{"compound": "wurtzite Al0.67Sc0.33N doped with 33.3% Ga on the cation sites", "system": "zero external stress, random alloy modelled by one Sc16Al16Ga16N48 SQS, no domain walls", "method": "LDA", "remark": "the same calculation in r2SCAN+rVV10 missed its lab check", "piezoelectric constant d33 [pm/V]": 20.1, "piezoelectric constant d31 [pm/V]": -7.6, "piezoelectric constant d15 [pm/V]": -3.3, "piezoelectric constant d33,f of a clamped film (along c) [pm/V]": 10.58}